Computed values

rhombohedral Cu2EuLi2Ge2 (R-3m); GGA-PBE; formation energy: -0.39 eV/atom
Li3NbO4 (P2/c); HSE; formation energy: -2.50 eV/atom
cubic K2FeO4 (dipotassium ferrate) (Fd-3m); r2SCAN+U; formation energy: -1.26 eV/atom [experiment: K2FeO4 (Pnma): formation enthalpy = -1027 kJ/mol, or -1.521 eV/atom]
RbPdF3 (Pm-3m); r²SCAN; formation energy: -2.14 eV/atom